First-principles data

## amorphous InGaZnO4, In atom (neighbours O at 2.09, 2.14, 2.20, 2.28 and 2.31 Å; H at 1.83 Å; nearest metal Zn at 3.00 Å; 1.83 Å from the defect) at an O vacancy holding one H (charge -1; as H on metal; the missing O was bonded to 3 In and 1 Zn; nearest metals Zn at 1.7 Å, In at 2.0 Å, In at 2.3 Å, In at 2.3 Å and Zn at 3.0 Å)
HSE06 on r2SCAN geometries results
remark: such values missed their lab check, which had only other elements; a learned potential made the glass; it may ionize in a larger cell; metals trap two of the electrons, and in HSE06 such forms are almost never as stable as charge +1
¹¹⁵In NQCC (C_Q): 295 MHz
asymmetry parameter η of the electric field gradient tensor: 0.36